Simulation summary

According to ωB97M-V//ωB97X-D3(BJ), gaseous GeMe2Br (name: bromodimethylgermanium) has an energy of the optimised cation relative to the vertically ionised molecule of -1.06 eV and an anion energy change on optimisation from the neutral molecule's geometry of -0.81 eV.
According to r²SCAN+rVV10//rev-vdW-DF2, the reaction Co(iPr-dad)2(g) + 3/2 Si2Cl6(g) → CoSi(s) + 2 SiCl2(g) + 2 CH3CN(g) + 3/2 C2H4(g) + 9/2 C2H2(g) + 5 HCl(g) + 2 NH3(g) (iPr-dad: 1,4-diisopropyl-1,4-diazabutadiene) (remark: this method missed its lab check, putting depositions too far uphill) has a reaction energy from total electronic energies of 22.18 eV, a reaction Gibbs energy at 200 °C with all gaseous species at partial pressures of 1 bar of 9.69 eV, a reaction Gibbs energy at 300 °C with all gaseous species at partial pressures of 1 bar of 7.39 eV and a reaction Gibbs energy at 400 °C with all gaseous species at partial pressures of 1 bar of 5.11 eV.
At the CCSD(T)//ωB97X-D3(BJ) level, the gas-phase dissociative ionization e⁻ + ZnMe(SH) → Zn(SH) + CH3⁺ + 2 e⁻ (remark: not checked against measurements) shows a thermodynamic energy threshold E_thr at 0 K of 13.03 eV.
At the ωB97M-V//ωB97X-D3(BJ) level, the gas-phase dissociation SnH(SiH3)⁺ (rearranged) → SnH + SiH3⁺ (remark: not checked against measurements) shows a dissociation energy (T = 0 K) of 2.83 eV.
At the DFT (r2SCAN) level, Ge (Fd-3m) with Bi on 0.463% of the Ge sites (2.0×10²⁰ cm⁻³) (periodic array of neutral dopants, at the undoped r2SCAN lattice, site symmetry -43m) (remark: not checked against measurements) shows an average distance from Bi to its nearest neighbors of 2.699 Å, a Bi off-center displacement of 0.00 Å and a ⟨dNN⟩ of the replaced atom in the pure host of 2.458 Å.
According to optB86b-vdW, a 5-layer stack of WS2 in AbA BaB AcA CbC BcB stacking (sites lettered from the bottom, anions in capitals) (remark: not checked against measurements) has a valence band maximum with respect to the top-surface vacuum level of -5.375 eV and an EC − E_vac,top of -4.300 eV.
At the DFT (r2SCAN) level, hcp hafnium metal (space group P6_3/mmc) (r2SCAN structure) shows a G/A (ballistic) across (0001) of 0.575 ×10¹⁵ S/m², a G/A (ballistic) across (10-10) of 0.509 ×10¹⁵ S/m², a G/A (ballistic) across (11-20) of 0.518 ×10¹⁵ S/m² and a G/A (ballistic) across (10-11) of 0.522 ×10¹⁵ S/m².
According to r²SCAN-D4//PBE0-D3(BJ), the gas-phase reaction Fe(CO)4(PF3) → Fe(CO)3(PF3) + CO (remark: this method missed its lab check) has a bond dissociation enthalpy (BDE) at 298 K of 185.9 kJ mol⁻¹.
At the RPBE level, pseudomorphic Pd on Zr(0001) (remark: the same calculation in r2SCAN+rVV10 missed its lab check on wetting; the slab's magnetism may be an artefact) shows a cohesive energy per atom of the first monolayer on the substrate, including film–substrate bonding, vs. free atoms (positive = bound) of 4.25 eV and an energy per atom to bury the first monolayer beneath the top substrate layer of 0.51 eV.
According to ωB97X-D3(BJ), gaseous HfF(NMe2)2 (name: bis(dimethylamido)fluorohafnium) has a Hf–F distance of 1.936 Å, a Hf–N interatomic distance (central atom to ligand) of 2.026 Å, a F–Hf–N interatomic angle of 119 ° and a N–Hf–N angle of 122 °.
At the RPBE level, Ta at the coincidence interface of Ru(0001) with N-terminated TiN(111) (one solute atom per 1.01 nm², matched at 16:13 surface cells, rotated by 13.9°, TiN strained by 0.3% and 0.3%) (remark: not checked against measurements; an idealized interface, with no sites tried inside the TiN) shows an E_seg at the most favorable segregation site, relative to a substitutional site in bulk Ru (negative if bound) of -1.71 eV.
At the HSE06+rVV10 on r²SCAN+rVV10 geometries level, single Cr adatom on suspended monolayer 1H (trigonal prismatic) MoS2 with one Mo site occupied by Re (where it lands, in a periodic sheet of 81 atoms) shows a highest occupied level relative to vacuum on the atom side of -4.50 eV and a bottom empty electronic level, measured from the vacuum level on the side where the atom sits of -3.92 eV.